DFT (r2SCAN) gives BaMgSi in P4/nmm, No. 129 a density of states N(E) averaged over approximately E$_{F}$ ± 0.2 eV of 0.668 states/eV per atom. DFT (LDA) gives ScTaB4 in Immm a density of states N(E) averaged over approximately E$_{F}$ ± 0.2 eV of 0.124 states/eV per atom. AM05 predicts that Nb2Ti2CN3 in P2/m (on the lattice of Nb2Mo2CN3) has a density of states N(E) averaged over approximately E$_{F}$ ± 0.2 eV of 0.491 states/eV per atom. optB86b-vdW predicts that Pt5Al in P-62m (on the lattice of Pt5In) has a density of states N(E) averaged over approximately E$_{F}$ ± 0.2 eV of 1.080 states/eV per atom. r²SCAN+SOC predicts that Mo$_{2}$NbSe$_{2}$Te$_{4}$ in P3m1, No. 156 has a density of states N(E) averaged over approximately E$_{F}$ ± 0.2 eV of 0.466 states/eV per atom. DFT (r2SCAN) gives LaO$_{4}$Pt in P$\bar{1}$, No. 2 (remark: doubtful: the cells may be in different spin or electronic states, so their differences needn't come from the stated change) a density of states N(E) averaged over approximately E$_{F}$ ± 0.2 eV of 0.560 states/eV per atom. revTPSS predicts that La3As2S in P-3m1 has a density of states N(E) averaged over approximately E$_{F}$ ± 0.2 eV of 0.317 states/eV per atom. DFT-PBEsol gives Pd$_{2}$PtV in P4/mmm, No. 123 a density of states N(E) averaged over approximately E$_{F}$ ± 0.2 eV of 1.080 states/eV per atom, a mean Fermi speed of 2.326 10⁵ m/s, a spin polarization near E$_{F}$ of 84.18 % and a largest local magnetic moment (spin contribution) of 1.324 μB. r²SCAN+rVV10 gives Ti$_{4}$W in I4/m, No. 87 a density of states N(E) averaged over approximately E$_{F}$ ± 0.2 eV of 1.515 states/eV per atom. DFT-PBEsol predicts that WC-type HfS has a density of states N(E) averaged over approximately E$_{F}$ ± 0.2 eV of 0.068 states/eV per atom. DFT (LDA) predicts that GaNiO$_{3}$ in P6$_{3}$/mmc, No. 194 has a density of states N(E) averaged over approximately E$_{F}$ ± 0.2 eV of 0.261 states/eV per atom, a spin polarization near E$_{F}$ of 97.72 % and a largest local magnetic moment (spin contribution) of 0.727 μB. BEEF-vdW predicts that CaLaPd in Cmcm, No. 63 has a density of states N(E) averaged over approximately E$_{F}$ ± 0.2 eV of 0.945 states/eV per atom. hybrid DFT (HSE06) gives AlCHfSc$_{2}$ in P4/mmm, No. 123 a density of states N(E) averaged over approximately E$_{F}$ ± 0.2 eV of 0.313 states/eV per atom. optPBE-vdW predicts that AsBiCu$_{2}$Sb$_{2}$Sn$_{2}$ in C2, No. 5 has a density of states N(E) averaged over approximately E$_{F}$ ± 0.2 eV of 0.160 states/eV per atom. r²SCAN+D3(BJ)-ATM+SOC gives Cu3BS4 in I-42m a density of states N(E) averaged over approximately E$_{F}$ ± 0.2 eV of 0.597 states/eV per atom. hybrid DFT (HSE06) predicts that In$_{6}$Zr in Fm$\bar{3}$m, No. 225 has a density of states N(E) averaged over approximately E$_{F}$ ± 0.2 eV of 0.442 states/eV per atom. hybrid DFT (HSE06) predicts that SnGe in P-3m1 (+0.8% biaxial strain in the (0001) plane) has a density of states N(E) averaged over approximately E$_{F}$ ± 0.2 eV of 0.127 states/eV per atom. DFT (r2SCAN) predicts that CuF$_{6}$In$_{2}$Mn in Fm$\bar{3}$m, No. 225 (remark: doubtful) has a density of states N(E) averaged over approximately E$_{F}$ ± 0.2 eV of 0.225 states/eV per atom, a spin polarization near E$_{F}$ of 100 % and a largest local magnetic moment (spin contribution) of 4.135 μB. DFT (r2SCAN) predicts that rock-salt TiN in Fm-3m (+2% biaxial strain in the (111) plane, other dimensions held) has a density of states N(E) averaged over approximately E$_{F}$ ± 0.2 eV of 0.433 states/eV per atom, a mean Fermi speed of 6.892 10⁵ m/s, an energy relative to the unstrained structure of 16.10 meV per atom and an average in-plane normal stress (+ tensile, − compressive) of 13.05 GPa. DFT (r2SCAN) predicts that AsCdGaO in R3m, No. 160 has a density of states N(E) averaged over approximately E$_{F}$ ± 0.2 eV of 0.075 states/eV per atom. rVV10 predicts that TaPt5 in Cmmm (at 4 GPa) has a density of states N(E) averaged over approximately E$_{F}$ ± 0.2 eV of 0.743 states/eV per atom. AM05 gives AsBa$_{2}$SnZn$_{2}$ in P$\bar{6}$m2, No. 187 (on the lattice of Ba2Au2SnAs) a density of states N(E) averaged over approximately E$_{F}$ ± 0.2 eV of 0.743 states/eV per atom. HSE12s gives Ag$_{3}$NbTa in Cmcm, No. 63 (remark: doubtful) a density of states N(E) averaged over approximately E$_{F}$ ± 0.2 eV of 0.661 states/eV per atom. DFT (r2SCAN) gives Ir$_{2}$O$_{6}$Sr in P$\bar{3}$1m, No. 162 (+5.4% shear strain between [11-20] and [1-100]) a density of states N(E) averaged over approximately E$_{F}$ ± 0.2 eV of 0.506 states/eV per atom, a spin polarization near E$_{F}$ of 50.76 % and a largest local magnetic moment (spin contribution) of 0.486 μB.